{"compound": "trigonal Sr9In3O2", "space_group": "No. 164", "system": "neutral In_i, simulation box of 28 atoms", "method": "vdW-DF3-opt1", "average DOS within approximately ±0.4 eV of the Fermi level [states/eV per atom]": 0.872}
{"compound": "triclinic Zr2TaMoC4", "space_group": "No. 1", "system": "Ti_Ta, 1 in every 4 substituted", "method": "DFT (PBEsol)", "average DOS within approximately ±0.4 eV of the Fermi level [states/eV per atom]": 0.360}
{"compound": "B2 PdCu", "space_group": "No. 221", "method": "r²SCAN+D3(BJ)", "average DOS within approximately ±0.4 eV of the Fermi level [states/eV per atom]": 0.998}
{"compound": "cubic MnZnFe4O8", "space_group": "No. 216", "system": "Pt_Fe, 1 in every 8 substituted", "method": "DFT (PBEsol)", "remark": "doubtful: the cells may be in different spin or electronic states, so their differences needn't come from the stated change", "average DOS within approximately ±0.4 eV of the Fermi level [states/eV per atom]": 0.622, "spin polarisation near the Fermi level [%]": -23.01, "total spin magnetic moment of the cell [Bohr magnetons]": 28.18}
{"compound": "cubic Cu3AsS4", "space_group": "No. 215", "system": "Sn_S, 1 in every 16 substituted", "method": "DFT (PBEsol)", "average DOS within approximately ±0.4 eV of the Fermi level [states/eV per atom]": 0.344}
{"compound": "ScHfRuCo", "space_group": "F-43m", "system": "Ni substituting for Co, 1 in 8", "method": "DFT (PBEsol)", "average DOS within approximately ±0.4 eV of the Fermi level [states/eV per atom]": 0.509, "spin polarisation near the Fermi level [%]": 5.82, "total spin magnetic moment of the cell [Bohr magnetons]": 0.854, "max. atomic spin moment ms [Bohr magnetons]": 0.173}
{"compound": "tetragonal Hf3Zr3TiN7", "space_group": "No. 107", "system": "P_N (site 5 of 7), x_P = 14.3%", "method": "r2SCAN meta-GGA", "average DOS within approximately ±0.4 eV of the Fermi level [states/eV per atom]": 0.343}
{"compound": "rhombohedral Pt2BiSe3", "space_group": "No. 166", "system": "Sn_Bi, 1 in every 4 substituted", "method": "rVV10", "average DOS within approximately ±0.4 eV of the Fermi level [states/eV per atom]": 0.456}
{"compound": "tetragonal ZrPd2Ag", "space_group": "No. 123", "system": "neutral Zr_Pd, simulation box of 32 atoms", "method": "DFT (PBEsol)", "average DOS within approximately ±0.4 eV of the Fermi level [states/eV per atom]": 0.545}
{"compound": "orthorhombic V2SeS", "space_group": "No. 26", "method": "DFT-LDA", "average DOS within approximately ±0.4 eV of the Fermi level [states/eV per atom]": 0.858}
{"compound": "BaSrMn2O5", "space_group": "P4/mmm", "system": "Ti substituting for Mn, 1 in 8", "method": "DFT (PBEsol)", "remark": "not the ground state", "average DOS within approximately ±0.4 eV of the Fermi level [states/eV per atom]": 0.240, "spin polarisation near the Fermi level [%]": 26.26, "total spin magnetic moment of the cell [Bohr magnetons]": 27.96, "max. atomic spin moment ms [Bohr magnetons]": 3.357}
{"compound": "hexagonal BaFe2Al9", "space_group": "No. 191", "method": "r2SCAN meta-GGA", "average DOS within approximately ±0.4 eV of the Fermi level [states/eV per atom]": 0.574}